Computed values

| Crystal | Space group | Case | Functional | Remark | Result | expt. |
|---|---|---|---|---|---|---|
| Cs₃RbAu₂Bi₂ | Pm | - | MACE-MPA-0 (machine-learned potential) | doubtful: it relaxed to a cell whose proportions differ from the given one's by over 8% | compression modulus 12 GPa | - |
| InAlN₂ | R3m | +1.6% (101̄0) biaxial strain, out-of-plane dimension fixed | HSE | - | theoretical band gap 1.74 eV | Al0.5In0.5N (alloy, wurtzite, P63mc): optical gap = 2.56 eV (film, sputtered on sapphire, degenerate n-type 10^20-10^21 cm-3, Burstein-Moss shifted) |
| wurtzite InP | P63mc | -2.4% uniaxial strain along [11-20] | Vashishta (force field) | - | E(ε) − E(0) 3.799 meV atom⁻¹; longitudinal stress in uniaxial tension (+) or compression (−) -1.937 GPa | - |
| Ti₄CoIrAl₄ | P1̄ | - | SevenNet-l3i5 (machine-learned potential) | - | transverse wave speed cT in a polycrystalline solid 2.535 km s⁻¹; Debye temperature from elastic constants 346.0 K | - |
| Fe₂CoNi₃ | P2/m | - | HSE | doubtful: the cell isn't fully relaxed | theoretical band gap 0.00 eV | - |
| TiMoS3Te | P3m1 | at 4 GPa | HSE06+D3(BJ) | - | theoretical band gap 0.00 eV | - |
| CdLaYAl | F4̄3m | - | GGA-PBEsol | - | c44 48.71 GPa; Poisson's ratio (Hill) 0.280; aggregate compressional wave velocity VP 4.116 km s⁻¹; transverse wave speed cT in a polycrystalline solid 2.275 km s⁻¹; Debye temperature from elastic constants 254.7 K | - |
| Pb₇SnS₈ | Fm3̄m | - | PET-OMat-S (machine-learned potential) | - | cell volume per atom 26.8 Å³/atom | - |
| Ti3GeO8 | P-4m2 | - | PET-OMAD-S (machine-learned potential) | doubtful: the cell and its end members may not have kept one structure | enthalpy of mixing ΔH_mix from the Fd3̄m end members TiO₂ and GeO₂ -29.51 meV atom⁻¹ | - |
| NaLi2I3Br6 | C2/m | - | GGA-PBEsol | - | mean Na–neighbor distance (6 nearest neighbors) 2.981 Å; mean Li–neighbor distance (6 nearest neighbors) 2.739 Å | - |
| TiTa₂NbC₄ | P4/mmm | - | HSEsol | doubtful | electronic density of states near the Fermi level (within about 0.2 eV) 0.272 states/eV per atom | - |
| ZrAg₅ | Cmmm | - | r²SCAN | without LO-TO splitting | highest Γ-point phonon frequency 167 1/cm | - |
| Sn₃GeTe₄ | R3m | - | DFT-LDA | - | enthalpy of mixing ΔH_mix from the R3m end members GeTe and SnTe 17.63 meV atom⁻¹; max. Γ phonon freq. (computed cell) 120.3 1/cm | - |
| Ga₂Al₃P₅ | Cm | lattice parameters set to Ga₂Al₃As₅ values | GGA-PBEsol | without LO-TO splitting | highest Γ-point phonon frequency 384 1/cm | - |
| Mg₂Zn₂SeS₃ | C2 | - | r²SCAN | - | minimum optical phonon frequency ω_min at the Γ point (imaginary modes negative) 93.39 1/cm; orientationally averaged electronic relative permittivity εr,∞ 4.681; static refractive index n(0) averaged over directions 2.164 | - |
| Ta₂NbN₃ | Ima2 | - | GGA-PBEsol | - | minimum optical phonon frequency ω_min at the Γ point (imaginary modes negative) 151.3 1/cm; electron-phonon mass enhancement parameter λ 0.119; mean free path le of conduction electrons at 300 K 31.09 nm | - |